With DFT-PBEsol, we obtain for Be on B's site in BN (F-43m) (charge -1) a direction-independent on-site spring constant k of beryllium of 23.6 eV/Å². With DFT-r2SCAN, we obtain for Be on Si's site in 3C-SiC (F-43m) (charge -2) a direction-independent on-site spring constant k of beryllium of 10.3 eV/Å².